An O atom (bonded to 3 Ga; 3.03 Å from the defect) at an O vacancy (charge 0; the missing O was bonded to 3 In; nearest metals In at 1.7 Å, In at 2.1 Å, In at 2.4 Å, Ga at 2.9 Å and Ga at 3.5 Å) in amorphous InGaZnO₄ cooled from the melt at 3 K/ps was studied in DFT (r2SCAN) (remark: not checked against measurements; a learned potential made the glass; with the core hole its sign may differ), where its initial-state O 1s binding-energy shift (relative to its element's mean in the defect-free film) equals 0.06 eV and its initial-state O 1s binding-energy shift (relative to the same atom without the defect) equals 0.23 eV.